First-principles data

When Ti4ZnGaN2 (space group P-6m2) (1:1 superlattice) is calculated with r²SCAN, the E_f is -1.25 eV per atom.
We ran PBEsol on FeCoPt2 (space group Pmm2) and found that its E_f is -0.14 eV per atom.
We ran RPA@r2SCAN on Cu3Ni3C2 (space group R32) (1 + 1 superlattice) and found that its E_f is 0.34 eV per atom.
When MgAsP (space group I212121) (1 + 1 superlattice) is calculated with PBEsol, the calculated energy band gap is 0.94 eV.
When Y4AlGaSn4 (space group Pmmm) (1:1 superlattice) is calculated with HSE06 (remark: doubtful: it includes the strain energy of another functional's geometry), the E_f is -0.69 eV per atom.
When Ag2Au2SnGeO4 (space group C2) (1:1 superlattice) is calculated with TASK (remark: doubtful), the conduction-band effective mass is 0.58 m_e.
We ran PBEsol on Ti2CdAu (space group P21/m) (4:4 superlattice) and found that its density of states within about 0.4 eV of the Fermi energy is 0.758 states/eV per atom.
We ran PBEsol+U on LaCmBr3Cl3 (space group P-6) (1:1 superlattice) and found that its maximum atom-resolved spin moment is 6.864 μB.
We ran r2SCANh on Cs2Zn2AsP (space group P-3m1) (2:2 superlattice) and found that its calculated energy band gap is 1.08 eV.
When Ta2Ti2WRu3 (space group P4mm) (2:2 superlattice) is calculated with PET-MAD-S 1.6 (machine-learned potential), the Debye characteristic temperature from elastic data is 350.2 K.
When MgZnPN3 (space group Cm) (2:2 superlattice) is calculated with PBEsol, the directionally averaged hole effective mass (harmonic mean) is 1.976 m_e.
We ran LDA on Fe3Cd (space group Pm-3n) and found that its E_f is 0.40 eV per atom.